Simulation summary

W_6 cluster on the bare TiSi₂(001) surface of the C54 phase, lowest form found, unreacted with the surface by DFT-PBEsol (remark: the same calculation in r2SCAN+rVV10 missed its lab check; rests on an intact structure that is metastable against reacting with the surface; the thin slab distorts; the surface is metastable, as it has a lower form) → island binding energy per atom with respect to well-separated adatoms (> 0 if bound) 1.43 eV, E_detach (one atom to an isolated adatom) 1.48 eV, ΔE per atom relative to bulk metal 1.70 eV, binding energy per atom relative to free atoms (positive = bound) 7.45 eV, ΔE of fission into supported clusters of size 4 and 2 1.72 eV, ΔE of fission into supported clusters of size 3 and 3 2.14 eV
Sc-N bond breaking by HCl(aq) in ScN modeled as a ScCl₂(H₂O)-NHSc(OH)₂(H₂O) cluster, 3 further explicit waters, etchant at 1 mol/L, its parts already together, a path on which the metal first binds the new group by LC-ωPBE-D3(BJ)/SMD//B3LYP-D4 (remark: this method missed its lab check; the change with temperature is unreliable; the metal has fewer neighbors than in many solids, so may react far more easily than its film; the metal may hold too few waters; ωB97M-V's barriers on metals are below measured ones; forms with a further bridge, which can be much lower, were left out) → base-10 logarithm of the per-bond Eyring rate in s⁻¹ at 80 °C and a pre-associated etchant concentration of 1 mol L⁻¹ 2.9
aniline adsorbed on Ge(111), with one Cl on each top Ge atom, coverage 0.80 per nm², intact by rev-vdW-DF2//r²SCAN+rVV10 (remark: not checked against measurements) → adsorption energy, defined as E(adsorbate/surface) − E(surface) − E(free adsorbate) -0.39 eV
a-InGaZnO₄ at a low density of 4.75 g/cm³, O atom (of a hydroxyl; neighbours Ga at 1.87 Å (which has 4 O), In at 2.19 Å (6 O), In at 2.60 Å (5 O); H at 0.993 Å; 0.99 Å from the defect) at interstitial H (charge +1; as a hydroxyl; nearest metals Ga at 2.3 Å, Ga at 2.6 Å, In at 2.7 Å, Ga at 2.9 Å and Ga at 3.1 Å), 1 eV broadening, energy scale calibrated to ZnO's measured peak by r²SCAN with half a core hole (remark: such values missed their lab check; a learned potential made the glass; includes a lasting rearrangement of the glass) → photon energy at which the O K-edge absorption cross section first reaches 0.25 Mb 533.78 eV, O K-edge XAS centroid (528–548 eV) 540.54 eV, energy of the 1st of 3 peaks in the oxygen K-edge X-ray absorption spectrum 535.1 eV, photon energy of O K-edge absorption peak 2 of 3 537.4 eV, oxygen K-edge NEXAFS peak position (3rd peak out of 3) 541.3 eV
iridium monosilicide [Pnma, No. 62], lithium diffusion by exchange with a vacancy, on Si's site, paired with a vacancy of Si, axes b < a < c by DFT-r2SCAN → net Bader charge of the Li atom in the transition state 0.83 e, μ(Li) at the transition state 0 μB, V_rel (saddle point) -2.1 Å^3, minimum Li-Si distance at the transition state 2.35 Å, minimum Li-Ir distance at the transition state 2.43 Å
gas-phase ligand transfer SiH[N(CH₃)₂]3 + AlCl₃ → SiCl[N(CH₃)₂]3 + AlHCl₂ by ωB97X-D3(BJ) → r(Si–H) of the reacting bond in the first reactant 1.49 Å, Mayer bond order of the reacting Si-H bond in the first reactant 0.97, Hirshfeld atomic charge on silicon in reactant 1 0.41 e, length of the aluminum–chlorine bond that reacts in the second reactant 2.07 Å, Mayer bond order of the reacting Al-Cl bond in the second reactant 1.27, q_Hirshfeld(Al) in reactant 2 0.54 e
formation of Mo(GeH₃O)(OH)Cl₂ from MoO₂Cl₂ and GeH₄ via gas-phase addition by CCSD(T)//ωB97X-D3(BJ) (remark: not checked against measurements; its basis overbinds saddles with such heavy atoms, so the barrier is probably too low) → ΔH‡ (298 K, singlet path, vs. separated reactants) 160.5 kJ mol⁻¹
N on O's site with added H near the interface of amorphous HfO2 on amorphous In3GaZn2O8, 2.6 Å into the amorphous In3GaZn2O8 from interface 1 by HISS (remark: one site in one model; includes a wider rearrangement of the stack; not checked against measurements) → energy released on binding a free H atom, with the defect in charge state +2 both before and after 4.56 eV
elementary step Mo(NH₃)(PF₃)₄* → Mo(NH₂)(PF₃)₄* + H* on β-Mo₂N(001) (Mo/N termination) by r²SCAN+rVV10//rev-vdW-DF2 (remark: this method puts whole depositions too far uphill) → Δ_rE for separately adsorbed species -1.93 eV
trichromium silicide [Pm3̄n, No. 223], chemical (antisite) disorder, long-range order parameter 0.75, where 1 is ordered and 0 random, begun with parallel moments, atoms at rest, averaged over directions by LDA + Kubo-Greenwood on PBEsol geometries (remark: not checked against measurements) → residual electrical resistivity of the up-spin subband alone (initial moments taken as spin up) 200 micro-ohm cm, ρ_0↓ (↓ = spin antiparallel to the starting moments) 200 micro-ohm cm
clean (100) surface of TiN, adsorbed product of the step WCl5 → WCl4* + Cl*, coverage 0.86 per nm² by r²SCAN on r²SCAN+rVV10 geometries (remark: may be in another magnetic state; the product may have lower forms) → work function of the adsorbate-covered surface 4.42 eV
adsorbate-free anatase TiO₂(001), etch step CF4(g) → CF3 (on 1 O and 1 Ti) + F (on 1 Ti), with the surface's Ti-O parted (CF4 breaking its C-F bond), 1.28 nm² cell by r²SCAN+rVV10 (remark: the surface is metastable, as it has a lower form) → zero-point vibrational energy correction to the adsorption energy before reaction 0.02 eV, change in zero-point energy from the separated reactants to the product 0.03 eV
an SnS-type monolayer of SnSiS2 (Si and S above, Sn and S below), relaxed from a polar start by r²SCAN+rVV10 (remark: not checked against measurements; another form is lower than the polar one) → lattice parameter (armchair) 4.734 Å, lattice period along the zigzag axis 3.560 Å, thickness t between the top and bottom planes of atoms 2.72 Å, metal off-centring along the armchair axis 0.719 Å, 2D electric polarization in the plane of the sheet 536 pC/m, electrostatic potential difference (top vacuum minus bottom vacuum) -1.119 V
alpha-quartz silicon dioxide, aluminum replacing silicon neighboring hafnium replacing silicon (Al(Si)–Hf(Si)), charge 0, spin 1/2, about C1 symmetry, nucleus: Hf with 4 O at 1.90 to 2.01 Å, part of the defect, 2.01 Å from the atom with the most spin by DFT-HSE06 (remark: HSE06, which gave the structure, may spread the hole too far; the isotropic part lacks core polarization) → ¹⁷⁷Hf isotropic hyperfine parameter a_iso -19.3 MHz, ¹⁷⁷Hf anisotropic hyperfine parameter b (A∥ = a + 2b) 5.33 MHz
interstitial H near the interface of SiO2 on Si0.5Ge0.5(001) strained to Si, 1.8 Å into the amorphous SiO2 from interface 1, bonded to 1 Si at charge +1, bonded to 1 Si at charge -1 by DFT-HSE06 (remark: one site in one model) → d(H–Si), shortest bond of the H atom, q = +1 1.492 Å
NiSi (MnP-type) (111) twin GB with F interstitials, 0.88 solute atoms per nm² by LAK + Landauer transport (remark: the same calculation in r2SCAN missed its lab check on pure metals' clean boundaries; may not be converged) → solute-induced increase in specific grain boundary resistance 0.12 fΩ m², RA product 1.75 fΩ m², mean electron reflectance 51.5 %, Landauer conductance per unit area 0.2944 ×10¹⁵ S/m²